First-principles data

When an In atom (with a share of the trapped electrons; neighbours O at 2.10, 2.15, 2.18, 2.47 and 2.50 Å; nearest metal Zn at 2.94 Å; 4.96 Å from the defect) at interstitial H (charge -1; as a hydroxyl; nearest metals Zn at 2.5 Å, Ga at 2.6 Å, In at 2.7 Å, Zn at 2.8 Å and Ga at 3.0 Å) in low-density amorphous structure of InGaZnO4 at 5.53 grams per cubic centimetre is calculated with HSE06 ΔSCF on r²SCAN geometries (remark: not checked against measurements; a learned potential made the glass; the structure isn't a minimum in HSE06; metals trap two of the electrons, and in HSE06 such forms are almost never as stable as charge +1; includes a lasting rearrangement of the glass; without the cell's charged background, about 0.2 eV higher per unit of positive charge), the ΔBE(In 3d) relative to the In mean in the defect-free film is -0.08 eV.